{"formula": "amorphous multicomponent oxide with In, Ga and Zn cations in a mole ratio of 1:1:4", "case": "In atom (neighbours O at 2.04, 2.08, 2.09, 2.21 and 2.35 Å; nearest metal In at 3.12 Å; 2.43 Å from the defect) at an O vacancy (charge +2; the missing O was bonded to 2 In and 2 Zn; nearest metals Zn at 2.4 Å, In at 2.4 Å, In at 2.4 Å, Zn at 2.9 Å and Zn at 3.4 Å)", "xc": "HSE06 on r2SCAN geometries", "remark": "such values missed their lab check, which had only other elements; a learned potential made the glass", "indium-115 quadrupolar coupling C_Q [MHz]": -222, "EFG asymmetry parameter η": 0.72}
{"formula": "amorphous multicomponent oxide with In, Ga and Zn cations in a mole ratio of 3:2:1", "case": "In atom (bonded to 5 O; 3.32 Å from the defect) at interstitial H (charge +1; as a hydroxyl; nearest metals Ga at 2.4 Å, In at 2.6 Å, Zn at 2.6 Å, Ga at 2.8 Å and In at 3.1 Å)", "xc": "HSE06 on r2SCAN geometries", "remark": "such values missed their lab check, which had only other elements; a learned potential made the glass", "indium-115 quadrupolar coupling C_Q [MHz]": -216}
{"formula": "amorphous-phase InGaZnO₄", "case": "In atom (neighbours O at 2.04, 2.04, 2.12 and 2.15 Å; nearest metal Ga at 2.94 Å; 2.48 Å from the defect) at an O vacancy (charge +2; the missing O was bonded to 2 In and 2 Zn; nearest metals Zn at 2.0 Å, In at 2.2 Å, In at 2.5 Å, Zn at 2.6 Å and Ga at 3.1 Å)", "xc": "HSE06 on r2SCAN geometries", "remark": "such values missed their lab check, which had only other elements; a learned potential made the glass; includes a lasting rearrangement of the glass", "indium-115 quadrupolar coupling C_Q [MHz]": -222, "EFG asymmetry parameter η": 0.83}
{"formula": "amorphous multicomponent oxide with In, Ga and Zn cations in a mole ratio of 2:1:1", "case": "In atom (bonded to 6 O; 3.75 Å from the defect) at interstitial H (charge -1; as H on metal; nearest metals Ga at 1.5 Å, In at 2.3 Å, In at 2.9 Å, In at 3.1 Å and In at 3.3 Å)", "xc": "r2SCAN", "remark": "such values missed their lab check, which had only other elements; a learned potential made the glass; usually not the lowest form at this charge; includes a lasting rearrangement of the glass", "indium-115 quadrupolar coupling C_Q [MHz]": 191, "EFG asymmetry parameter η": 0.15}